DFT results

Q: What does ωB97X-D3(BJ) give for the reactant complex of the gas-phase ligand exchange MoH2(EtCp)2 + Al(CH3)3 → MoH(EtCp)2(CH3) + AlH(CH3)2 (calculated as a singlet)?
A: The interatomic distance R(Mo-H) for the bond cleaved during the reaction is 1.70 Å, the molybdenum-hydrogen bond order from Mayer analysis for the bond that the reaction breaks is 0.65, the interatomic distance R(Al-C) for the bond cleaved during the reaction is 1.98 Å, the aluminum-carbon bond order from Mayer analysis for the bond that the reaction breaks is 1.06, the Mo–C distance (bond formed in the reaction) is 3.95 Å and the Mayer bond index of the Mo-C bond that the reaction creates is 0.00.